Computed values

[transition-state theory on optB88-vdW//r2SCAN+rVV10] amorphous WO₃ with an OH density of 4.1 nm⁻², as a model of native W oxide, MoCl5 adsorbed on a full inhibitor layer of butanethiol (bound by BuSH + OH* → C4H9S* + H2O; 4.1 per nm²), less one molecule per cell,, A = 1.46 nm², P = 10 Pa (remark: not checked against measurements; one patch of a glass that a learned potential made; with estimated vibrations): log10(equilibrium coverage) of the molecularly adsorbed species at 400 °C, as a fraction of sites and with reactions neglected = -2.3
[transition-state theory on optB88-vdW//r2SCAN+rVV10] clean Cu(111) surface, SiH2I2 adsorbed, A = 0.88 nm², P = 10 Pa (remark: not checked against measurements; the adsorbed molecule has a nearly broken bond): log10(equilibrium coverage) of the molecularly adsorbed species at 250 °C, as a fraction of sites and with reactions neglected = 0.0
[transition-state theory on r2SCAN+rVV10] clean W(110) surface, SiH2I2 adsorbed on a full inhibitor layer of (dimethylamino)trimethylsilane (bound by SiMe3(NMe2) → SiC5H14N* + ½ H2; 2.0 per nm²), less one molecule per cell,, A = 1.48 nm², P = 10 Pa (remark: not checked against measurements; with estimated vibrations): log10(equilibrium coverage) of the molecularly adsorbed species at 400 °C, as a fraction of sites and with reactions neglected = 0.0
[transition-state theory on ωB97M-V//r2SCAN+rVV10] hydroxylated m-ZrO₂(1̄11) with 4.5 × 10¹⁴ bridging OH/cm², HfCl4 adsorbed on a full inhibitor layer of ethanol (bound by EtOH + OH* → C2H5O* + H2O; 4.5 per nm²), A = 1.33 nm², P = 10 Pa (remark: not checked against measurements; with estimated vibrations): log10(equilibrium coverage) of the molecularly adsorbed species at 250 °C, as a fraction of sites and with reactions neglected = -8.4
[transition-state theory on rev-vdW-DF2//r2SCAN+rVV10] bare TiN(100) surface, bis(tert-butylimido)bis(dimethylamido)molybdenum adsorbed on a full inhibitor layer of acetylacetone (enol) (bound by Hacac → C5H7O2* + ½ H2; 3.4 per nm²), A = 1.78 nm², P = 10 Pa (remark: not checked against measurements; its electronic state is in doubt; with estimated vibrations): log10(equilibrium coverage) of the molecularly adsorbed species at 250 °C, as a fraction of sites and with reactions neglected = -10.1
[transition-state theory on rev-vdW-DF2//r2SCAN+rVV10] amorphous Si3N4 with 4.3 NH2 and 4.3 NH per nm², Mo(CO)6 adsorbed on a full inhibitor layer of pivalic acid (bound by tBuCOOH + NH2* → C5H9O2* + NH3; 3.4 per nm²), less one molecule per cell,, 1.16 nm² cell, gas at 10 Pa (remark: not checked against measurements; one patch of a glass that a learned potential made; the slab has a lower form; with estimated vibrations): log10(equilibrium coverage) of the molecularly adsorbed species at 250 °C, as a fraction of sites and with reactions neglected = -8.4
[transition-state theory on HSE06-D3(BJ)//r2SCAN+rVV10] a-HfO₂ slab with 6.7 surface OH per nm², tetrakis(tert-butoxo)hafnium adsorbed on a full inhibitor layer of bis(dimethylamino)dimethylsilane (bound by SiMe2(NMe2)2 + H* → SiC4H12N* + C2H7N; 1.7 per nm²), A = 1.19 nm², P = 10 Pa (remark: not checked against measurements; crowded by its periodic images; one patch of a glass that a learned potential made; with estimated vibrations): log10(equilibrium coverage) of the molecularly adsorbed species at 250 °C, as a fraction of sites and with reactions neglected = -5.6
[transition-state theory on r2SCAN+rVV10] clean Ru(0001) surface, (benzene)(1,3-cyclohexadiene)ruthenium adsorbed on a full inhibitor layer of (dimethylamino)trimethylsilane (bound by SiMe3(NMe2) → SiC5H14N* + ½ H2; 1.9 per nm²), less one molecule per cell,, A = 1.57 nm², P = 10 Pa (remark: not checked against measurements; with estimated vibrations): log10(equilibrium coverage) of the molecularly adsorbed species at 250 °C, as a fraction of sites and with reactions neglected = 0.0
[transition-state theory on r2SCAN+rVV10] a-SiO₂ slab with 4.1 surface OH per nm², bis(ethylcyclopentadienyl)ruthenium adsorbed on a full inhibitor layer of dichlorodimethylsilane (bound by SiMe2Cl2 + H* → SiC2H6Cl* + HCl; 2.8 per nm²), less one molecule per cell,, A = 1.45 nm², P = 10 Pa (remark: not checked against measurements; one patch of a glass that a learned potential made; the slab has a lower form; with estimated vibrations): log10(equilibrium coverage) of the molecularly adsorbed species at 250 °C, as a fraction of sites and with reactions neglected = -7.1
[transition-state theory on ωB97M-V//r2SCAN+rVV10] a-Ta₂O₅ slab with 4.7 surface OH per nm², MoO2Cl2 adsorbed on a full inhibitor layer of butylphosphonic acid (bound by BuPO3H2 + OH* → PC4H10O3* + H2O; 4.7 per nm²), A = 1.27 nm², P = 10 Pa (remark: not checked against measurements; one patch of a glass that a learned potential made; the slab has a lower form; with estimated vibrations): log10(equilibrium coverage) of the molecularly adsorbed species at 400 °C, as a fraction of sites and with reactions neglected = -9.3
[transition-state theory on rev-vdW-DF2//r2SCAN+rVV10] bare Co(0001), tricarbonyl(trimethylenemethane)ruthenium adsorbed on a full inhibitor layer of 3-hexyne (bound by hexyne → C6H9* + ½ H2; 3.4 per nm²), 1.47 nm² cell, gas at 10 Pa (remark: not checked against measurements; with estimated vibrations): log10(equilibrium coverage) of the molecularly adsorbed species at 250 °C, as a fraction of sites and with reactions neglected = -10.5
[transition-state theory on r2SCAN+rVV10] a-Al₂O₃ slab with 7.2 surface OH per nm², trimethylgallium adsorbed, A = 1.11 nm², P = 10 Pa (remark: not checked against measurements; includes a surface proton's move; one patch of a glass that a learned potential made; the slab has a lower form): log10(equilibrium coverage) of the molecularly adsorbed species at 250 °C, as a fraction of sites and with reactions neglected = -2.3